Calculations on a neutral In vacancy (site 2 of 2) in In3Ga2P5 (C2) (30-atom cell, from the pure elements) with r2SCAN+D3(BJ)-ATM yield a formation energy of 4.75 eV.
With DFT-PBEsol, we obtain for Al_Ga[0] (site 1 of 2) in Al₅Ga₂As₇ (R3m) (pure-element reservoirs, 42-atom supercell) a formation energy of -0.23 eV.
Calculations on a neutral Zr vacancy in ZrNbW4 (F-43m) (24-atom cell, from the pure elements) with DFT-r2SCAN yield a formation energy of 5.67 eV.
Calculations on V_Ge[0] (next to 3 Ge and 1 Sn) in ordered Sn₀.₂₅Si₀.₂₅Ge₀.₅ (P3m1) (pure-element reservoirs, 32-atom supercell) with r2SCAN+rVV10 (remark: doubtful: it includes the strain energy of another functional's geometry) yield a formation energy of 2.56 eV.
With DFT-r2SCAN, we obtain for V_La[0] in GaNi₂La₂ (Cmmm) (pure-element reservoirs, 30-atom supercell) a formation energy of 3.18 eV.
Calculations on V_Mg[0] (site 3 of 3) in Sc₄Mg₅Ca (P4/mmm) (pure-element reservoirs, 40-atom supercell) with PET-MAD-S 1.6 (machine-learned potential) yield a formation energy of 1.70 eV.
With MACE-MPA-0 (machine-learned potential), we obtain for Oᵢ[0] in AuPt₈ (I4/mmm) (Pt-rich limit, 27-atom supercell) a formation energy of 1.70 eV.
With DFT-HSE06, we obtain for V_O[0] (next to 2 Sn) in Sn₃SrBa₄O₁₂ (Im3̄m) (pure-element reservoirs, 40-atom supercell) (remark: doubtful: it includes the strain energy of another functional's geometry) a formation energy of -2.72 eV.
Calculations on a neutral Xe interstitial in Y8Te (P-62m) (27-atom cell, Y-rich) with DFT-PBEsol yield a formation energy of 3.97 eV.
With DFT-HSE06, we obtain for V_Hf[0] in WTiHfGe₆ (P2) (pure-element reservoirs, 36-atom supercell) (remark: doubtful: it includes the strain energy of another functional's geometry) a formation energy of 3.38 eV.
With SevenNet-l3i5 (machine-learned potential), we obtain for W_Se[0] (site 2 of 2) in W₃NbS₄Se₄ (P6̄m2) (pure-element reservoirs, 36-atom supercell) (remark: doubtful: it includes the strain energy of another functional's geometry) a formation energy of 3.96 eV.
Calculations on Zr_Al[0] (next to 5 Al, 8 Cu and 1 Zr) in Al₅Cu₇Zr (Cm) (pure-element reservoirs, 26-atom supercell) with DFT-PBEsol yield a formation energy of 0.79 eV.